am-HfO2 with a surface OH concentration of 6.7 per nm², F atom (bonded to C; one of 3 alike) of intact adsorbed CF3COOH, at a coverage of 0.84/nm² by r2SCAN ΔSCF on r2SCAN+rVV10 geometries (remark: not checked against measurements; one small patch, and a learned potential made the glass; at best metastable, as a reacted form is lower; a bond of the surface opens) -> core-level F 1s binding-energy shift (relative to F bonded to C in gaseous CF3COOH) -2.01 eV, initial-state part of the F 1s shift (relative to F bonded to C in gaseous CF3COOH) -0.92 eV, final-state (screening) part of the F 1s shift (relative to F bonded to C in gaseous CF3COOH) -1.09 eV
α-cristobalite SiO2(101) surface with 4.9 Si-CH3 groups per nm², F atom (bonded to C of the surface) of reacted F2 (split into CH3F (with CH3 from the slab, with no bond to the surface) and F (on Si)), at a coverage of 0.61/nm² by r2SCAN ΔSCF on r2SCAN+rVV10 geometries (remark: not checked against measurements; other products may be lower) -> core-level F 1s binding-energy shift (relative to F bonded to F in gaseous F2) -5.30 eV, initial-state part of the F 1s shift (relative to F bonded to F in gaseous F2) -3.87 eV, final-state (screening) part of the F 1s shift (relative to F bonded to F in gaseous F2) -1.43 eV
Ru(0001), with a quarter layer of O in hcp hollows (2×2), F atom (bonded to Hf, and to Ru of the surface; one of 2 alike) of intact adsorbed HfF4, coverage 0.99 per nm² by RPBE ΔSCF on r2SCAN+rVV10 geometries (remark: not checked against measurements) -> core-level F 1s binding-energy shift (relative to F bonded to Hf in gaseous HfF4, after adding the adsorbate-free surface's work function) -3.43 eV
bare, unpassivated (001) surface of the C54 polymorph of TiSi2, F atom (bonded to C; one of 2 alike) of intact adsorbed CHF3, at a coverage of 0.64/nm² by r2SCAN ΔSCF on r2SCAN+rVV10 geometries (remark: not checked against measurements; the thin slab distorts; the surface is metastable, as it has a lower form) -> core-level F 1s binding-energy shift (relative to F bonded to C in gaseous CHF3, after adding the adsorbate-free surface's work function) -1.22 eV, initial-state part of the F 1s shift (relative to F bonded to C in gaseous CHF3, after adding the adsorbate-free surface's work function) 0.68 eV, final-state (screening) part of the F 1s shift (relative to F bonded to C in gaseous CHF3, after adding the adsorbate-free surface's work function) -1.90 eV
Ir(111), with a quarter layer of O in fcc hollows (2×2), F atom (bonded to C; one of 6 alike) of intact adsorbed hexafluoroacetylacetone (enol), coverage 0.98 per nm² by r2SCAN ΔSCF on r2SCAN+rVV10 geometries (remark: not checked against measurements; a bond of the surface opens) -> core-level F 1s binding-energy shift (relative to F bonded to C in gaseous Hhfac, 1.34 Å from its heavy neighbour, after adding the adsorbate-free surface's work function) -1.89 eV, initial-state part of the F 1s shift (relative to F bonded to C in gaseous Hhfac, 1.34 Å from its heavy neighbour, after adding the adsorbate-free surface's work function) 0.24 eV, final-state (screening) part of the F 1s shift (relative to F bonded to C in gaseous Hhfac, 1.34 Å from its heavy neighbour, after adding the adsorbate-free surface's work function) -2.13 eV
β-Si3N4(0001) with 6.0 F and 6.0 NH per nm², F atom (bonded to N of the surface) of reacted F2 (split into F (on N) and F (on Si)), at a coverage of 0.67/nm² by PBEsol ΔSCF on r2SCAN+rVV10 geometries (remark: not checked against measurements; other products may be lower; less sure, as electrons probably drifted into a level that the hole pulls down) -> core-level F 1s binding-energy shift (relative to F bonded to F in gaseous F2) -6.07 eV
clean, distorted cubic TaN(100) surface, F atom (bonded to Ta of the surface; F-surface Ta 1.88 Å) of reacted NF3 (split into N (on Ta) and 3 × F (on Ta)), at a coverage of 0.65/nm² by RPBE ΔSCF on r2SCAN+rVV10 geometries (remark: not checked against measurements; the thin slab distorts; the surface is metastable, as it has a lower form; the slab is probably too thin, so it may be 0.4 eV off; other products may be lower) -> core-level F 1s binding-energy shift (relative to F bonded to N in gaseous NF3, after adding the adsorbate-free surface's work function) -6.14 eV
amorphous Al2O3 with 7.2 F per nm², F atom (bonded to Al of the surface) of reacted SiF4 (split into F3Si (on Al, F and O) and F (on Al)), coverage 0.90 per nm² by r2SCAN ΔSCF on r2SCAN+rVV10 geometries (remark: not checked against measurements; one small patch, and a learned potential made the glass; the surface is metastable, as it has a lower form; other products may be lower) -> core-level F 1s binding-energy shift (relative to F bonded to Si in gaseous SiF4) -3.45 eV, initial-state part of the F 1s shift (relative to F bonded to Si in gaseous SiF4) -2.30 eV, final-state (screening) part of the F 1s shift (relative to F bonded to Si in gaseous SiF4) -1.15 eV
Mo(110)-(2×1)-O (θ = 1/2, 3-fold hollow sites), F atom (bonded to 3 Mo of the surface; one of 2 alike) of reacted XeF2 (split into Xe (with no bond to the surface) and 2 × F (on Mo)), at a coverage of 0.89/nm² by PBEsol ΔSCF on r2SCAN+rVV10 geometries (remark: not checked against measurements; other products may be lower) -> core-level F 1s binding-energy shift (relative to F bonded to Xe in gaseous XeF2, after adding the adsorbate-free surface's work function) -1.85 eV
monoclinic Ga2O3, F_O-Al_Ga complex, charge +1, on the Ga site with 6 O at 1.94 to 2.07 Å and the O site with 3 Ga at 1.84 to 1.94 Å, atom: F with 2 Ga at 1.95 to 2.25 Å and 1 Al at 2.02 Å, part of the defect by PBEsol ΔSCF on r2SCAN geometries (remark: such values missed their lab check, which had only other elements) -> core-level F 1s binding-energy shift (relative to F on O's site at charge +1) 0.25 eV
bare MgO(100), F atom (bonded to 4 Mg of the surface) of reacted F2 (split into 2 × F (on Mg)), coverage 0.71 per nm² by HSE06 ΔSCF on r2SCAN+rVV10 geometries (remark: not checked against measurements; other products may be lower) -> core-level F 1s binding-energy shift (relative to F bonded to F in gaseous F2) -7.13 eV
pristine cobalt (0001) substrate, F atom (in F4S; bonded to S, and to Co of the surface) of reacted SF6 (split into F4S (on Co) and 2 × F (on Co)), at a coverage of 1.19/nm² by RPBE ΔSCF on r2SCAN+rVV10 geometries (remark: not checked against measurements; other products may be lower) -> core-level F 1s binding-energy shift (relative to F bonded to S in gaseous SF6, after adding the adsorbate-free surface's work function) -5.32 eV
p(2×2) asymmetric-dimer reconstruction of clean Si(100), F atom (bonded to C; one of 3 alike) of intact adsorbed CF3COOH, at a coverage of 0.85/nm² by r2SCAN ΔSCF on r2SCAN+rVV10 geometries (remark: not checked against measurements; at best metastable, as a reacted form is lower) -> core-level F 1s binding-energy shift (relative to F bonded to C in gaseous CF3COOH) -1.79 eV, initial-state part of the F 1s shift (relative to F bonded to C in gaseous CF3COOH) -0.24 eV, final-state (screening) part of the F 1s shift (relative to F bonded to C in gaseous CF3COOH) -1.55 eV
pristine copper (111) substrate, F atom (bonded to Mo; F-Mo 1.83 Å; one of 2 alike) of intact adsorbed MoF6, at a coverage of 1.14/nm² by RPBE ΔSCF on r2SCAN+rVV10 geometries (remark: not checked against measurements; a charge-transfer final state, so the main line may lie higher) -> core-level F 1s binding-energy shift (relative to F bonded to Mo in gaseous MoF6, after adding the adsorbate-free surface's work function) -4.79 eV
CaF2 (Fm-3m), interstitial H, charge +1, atom: F with 1 H at 1.13 Å, 1 F at 2.26 Å and 4 Ca at 2.51 to 2.55 Å, 1.1 Å from the defect by PBEsol ΔSCF on r2SCAN geometries (remark: such values missed their lab check, which had only other elements) -> core-level F 1s binding-energy shift (relative to the perfect crystal) 2.68 eV
bare TiN(100), F atom (in C4F5; bonded to C, and to Ti of the surface) of reacted hexafluorobutadiene (split into C4F5 (on Ti) and F (on Ti)), coverage 0.86 per nm² by r2SCAN ΔSCF on r2SCAN+rVV10 geometries (remark: not checked against measurements; other products may be lower) -> core-level F 1s binding-energy shift (relative to F bonded to C in gaseous C4F6, 1.35 Å from its heavy neighbour, after adding the adsorbate-free surface's work function) -3.43 eV, initial-state part of the F 1s shift (relative to F bonded to C in gaseous C4F6, 1.35 Å from its heavy neighbour, after adding the adsorbate-free surface's work function) -0.99 eV, final-state (screening) part of the F 1s shift (relative to F bonded to C in gaseous C4F6, 1.35 Å from its heavy neighbour, after adding the adsorbate-free surface's work function) -2.44 eV